the gas-phase reaction Al(CH3CH(CH3)O)I2 → Al(CH3CH(CH3)O)I + I
functional: a collision-limit estimate on r²SCAN-D4//PBE0-D3(BJ) with Lindemann falloff
remark: not checked against measurements
log10 of an upper bound on the rate constant in s⁻¹ (300 °C, in 100 Pa of N2): -12.5

Pt(001)/P4mm-PbTiO$_3$(001)/Pt(001) junction in short circuit, 17 cation planes thick, ending in TiO2, fcc Pt strained to fit the film, abrupt single-domain model, with Sn in place of all the outermost cations at its top interface, polarized away from the top interface, planes counted from the interface that the polarization points away from
functional: r²SCAN+rVV10
remark: not checked against measurements
out-of-plane polar cation-anion offset in cation plane 7: 0.34 Å
out-of-plane polar cation-anion offset in cation plane 8: 0.47 Å
out-of-plane polar cation-anion offset in cation plane 9: 0.34 Å
out-of-plane polar cation-anion offset in cation plane 10: 0.46 Å
out-of-plane polar cation-anion offset in cation plane 11: 0.34 Å
out-of-plane polar cation-anion offset in cation plane 12: 0.47 Å

the reaction CH4* → CH3* + H* on Co/Si-terminated CoSi2(110)
functional: rev-vdW-DF2
remark: not checked against measurements
reaction energy (each species adsorbed separately): 0.05 eV

HCl + In(OH)$_2$(NHIn(OH)$_2$(H$_2$O))(H$_2$O) = In(OH)$_2$(NH$_2$)(H$_2$O) + InCl(OH)$_2$(H$_2$O) (aqueous, left to right), purely implicit solvation in pure water, undissociated molecules at 1 M
functional: r²SCAN-D4/SMD//B3LYP-D4
remark: checked against only a few measurements
Gibbs energy of reaction at 25 °C: -92.3 kJ/mol

rearranged form of amorphous SiO2 with F, one impact of a neutral 35 eV Ar atom, incident along the normal, aimed at a point 0.1 Å from the middle of the widest gap between the top atoms, on a line that passes 1.84 Å from F 0.5 Å below the top and 1.56 Å from O 1.2 Å below the top, slab at 0 K, depths below the host's highest atom, negative above it
functional: r²SCAN molecular dynamics
remark: one trajectory, not a mean; a learned potential made the glass
depth of the projectile (at 411.3 fs): -1.62 Å

the gas-phase reaction SiMe3(OMe) + HF → SiMe2F(OMe) + CH4
functional: PBE0-D3(BJ)
remark: not checked against measurements; the barrier from the reactants' complex may be much higher
activation enthalpy at 298 K (one step, from separated reactants): 120.7 kJ/mol
activation entropy at 298 K and 1 bar (one step, from separated reactants): -151 J/(mol K)

breaking of the Y-O bond in a cluster model of Y$_2$O$_3$, YCl$_2$(H$_2$O)-OY(OH)$_2$(H$_2$O), on reaction with OH⁻ in the aqueous phase, 1 M etchant, +3 explicit H2O, hydrolytic cleavage
functional: LC-ωPBE-D3(BJ)/SMD//B3LYP-D4
remark: this method missed its lab check; rough, as its top isn't a saddle; the metal has fewer neighbors than in many solids, so may react far more easily than its film; the metal may hold too few waters; ωB97M-V's barriers on metals are below measured ones; forms with a further bridge, which can be much lower, were left out
Gibbs energy barrier at 25 °C (largest rise from the reactants or any minimum reached first): 50.5 kJ/mol
log10 of the Eyring rate per bond in s⁻¹ (25 °C, 1 mol/L of etchant): 3.9

interstitial O in amorphous In-Ga-Zn oxide (In:Ga:Zn = 1:1:2), at a site where it rests at charge 0 as a peroxide ion, with O bonded to Ga at 1.89 Å, Ga at 1.97 Å, and O bonded to Zn at 2.10 Å, In at 2.14 Å
functional: HSE06 (relaxed in HSE06)
remark: a learned potential made the glass; not checked against measurements, and a related check on crystals missed; one site in one model
transition level below conduction band (0/-1): 0.78 eV
transition level above valence band (0/-1): 1.86 eV

isolated system of one neutral nitrogen atom and one neutral krypton atom, lowest-energy state found, with respect to the isolated atoms
functional: scalar-relativistic CCSD(T)
remark: not checked against measurements
interaction energy (1 Å apart): 45.66 eV
interaction energy (1.1 Å apart): 28.04 eV
interaction energy (1.2 Å apart): 17.58 eV
interaction energy (1.3 Å apart): 11.39 eV
interaction energy (1.4 Å apart): 7.727 eV
interaction energy (1.5 Å apart): 5.561 eV

Σ3 (112)[1-10] symmetric tilt grain boundary in bcc Fe
functional: DFT (PBEsol)
remark: the same calculation in r2SCAN missed its lab check; sensitive to the k-points
grain boundary energy: 0.545 J/m²

adlayer of cymene on Ru(10-11), 1.59 nm² cell, cymene: p-cymene
functional: r²SCAN+rVV10//rev-vdW-DF2
remark: not checked against measurements; a forced packing, past saturation
mean adsorption energy per adsorbate (negative if bound) (2.5 per nm²): -2.20 eV

amorphous Si3N4 with 4.3 NH2 and 4.3 NH per nm², reaction [C3H4F3S]* + MoO2Cl2 → Cl* + [C3H4F3S]MoO2Cl at a full inhibitor layer of CF3C2H4SH (bound by CF3C2H4SH + NH2* → C3H4SF3* + NH3; 3.4 per nm²), less one molecule per cell,, 1.16 nm² cell
functional: r²SCAN+rVV10
remark: not checked against measurements; its edge-sharing tetrahedra may be unusually reactive; one patch of a glass that a learned potential made; the reference layer relaxed to a lower form; the slab has a lower form
reaction energy (from the separated reactants to the separated products): 0.39 eV

Lu/Nb co-doped tetragonal Hf$_{0.5}$Zr$_{0.5}$O$_2$ (P42/nmc) with 12.5% Lu and 12.5% Nb on the cation sites, zero stress, one Hf$_{12}$Zr$_{12}$Lu$_4$Nb$_4$O$_{64}$ special quasirandom structure (SQS)
functional: HSE06 on r²SCAN+rVV10 geometries
remark: the same calculation in r2SCAN+rVV10 missed its lab check
energy relative to the polar Pca21 phase: 3.1 meV per formula unit

subsurface interstitial H under the stepped Mo(321) surface, 1.8 H atoms/nm², most stable site 2.15 to 4.3 Å deep
functional: BEEF-vdW on rescaled rev-vdW-DF2 geometries
remark: the same calculation in rev-vdW-DF2 missed its lab check on pure metals
absorption energy (H taken from gaseous ½ H2, negative if exothermic): 0.71 eV
energy relative to H on the surface: 1.36 eV

Co(0001) with 4.8 F per nm² on its terrace, etch step *CoF + *F → CoF2(g) (the Co is an adatom, and takes F from the terrace), 0.84 nm² cell
functional: r²SCAN+rVV10
zero-point correction to the activation barrier (from the start of the path): -0.03 eV

isolated B atom on a suspended pristine bilayer of hexagonal SiO$_2$, at the transition state for permeation
functional: r²SCAN+rVV10
distance from the sheet's mid-plane: 1.28 Å
Bader charge of B: -0.03 e
magnetic moment in the PAW sphere of B: 0.43 μB
shortest distance from the guest B to the sheet's O: 2.66 Å
shortest distance from the guest B to the sheet's Si: 2.97 Å
largest displacement of an atom of the sheet: 0.08 Å

loss of one H atom from adsorbed CH$_3$CH$_2$CHC to the N/Ti-terminated TiN(100) surface, leaving CH$_3$CHCHC* and H*
functional: RPBE//rev-vdW-DF2
activation barrier from the adsorbed reactant: 1.51 eV

Si-N bond breaking in silicon nitride (modeled by the cluster Si(NHSiH$_3$)$_2$(OH)-NHSiH$_3$) by an aqueous HF/HOAc etchant, 3 additional explicit water molecules, 1 M preassociated etchant, associative pathway
functional: LC-ωPBE-D3(BJ)/SMD//B3LYP-D4
remark: this method missed its lab check
Gibbs energy of the reactant complex relative to the separated reactants (25 °C): 18.3 kJ/mol
Gibbs energy of the first transition state relative to the separated reactants (Si-F forms, 25 °C): 36.9 kJ/mol
Gibbs energy of the intermediate relative to the separated reactants (adduct, 25 °C): -6.0 kJ/mol
Gibbs energy of the second transition state relative to the separated reactants (Si-N breaks, 25 °C): 1.4 kJ/mol
Gibbs energy of the product complex relative to the separated reactants (25 °C): -21.9 kJ/mol

the reaction IrCl2* → IrCl* + Cl* on Al/Ir-terminated IrAl(110)
functional: rev-vdW-DF2
remark: this method missed its lab check; only an estimate, as no saddle converged
activation barrier from the adsorbed reactant: 0.35 eV

Pca2_1 HfO$_2$:(Gd,Ti) with 12.5% Gd and 6.25% Ti on the cation sublattice and 3.12% charge-compensating V_O on the O sublattice, zero stress, single Hf$_{26}$Gd$_4$Ti$_2$O$_{62}$ SQS, single domain, axis 1 ∥ long axis, axis 3 ∥ P (fluorite reference)
functional: r2SCAN meta-GGA
remark: not checked against measurements; the polar phase is strongly distorted
piezoelectric constant d33: -0.9 pm/V
piezoelectric constant d31: -1.8 pm/V
piezoelectric constant d32: -0.6 pm/V
piezoelectric constant d15: 0.1 pm/V
piezoelectric constant d24: 8.5 pm/V
piezoelectric constant d33,f of a clamped film (along c): -1.60 pm/V

one silver atom on an unsupported 1T-phase HfS$_2$ monolayer with one sulfur vacancy on the upper side
functional: rev-vdW-DF2 on r²SCAN+rVV10 geometries
remark: the same calculation in r2SCAN+rVV10 missed its lab check
binding energy (at its deepest site, against the free atom, positive if bound): 2.89 eV
energy relative to the free atom (at the transition state for passing through): 0.25 eV
energy relative to an adatom on the pristine sheet (at its deepest site): -1.62 eV
energy relative to an adatom on the pristine sheet (at the transition state for passing through): 1.52 eV

rhodium aluminide (Pm-3m), random distribution of Cl on the Rh sublattice, 6.1 per 100 lattice sites, or 12% of the Rh sites
functional: r²SCAN on PBEsol geometries
remark: many defects may have changed form on relaxing
density of states at the Fermi level: 0.24 states/(eV atom)

dissociative (e,2e) reaction of gas-phase GeBr$_2$I$_2$ leading to neutral GeBrI$_2$ and the Br⁺ ion
functional: CCSD(T)//ωB97X-D3(BJ)
remark: not checked against measurements
thermochemical threshold energy at 0 K: 14.64 eV

gaseous BCl2(NSi2H6)⁺, doublet, cation of: dichloro(disilylamino)borane
functional: ωB97X-D3(BJ)
B-Cl distance (center to ligand): 1.715 Å
B-N distance: 1.477 Å
Cl-B-Cl angle: 127 degrees
Cl-B-N angle: 117 degrees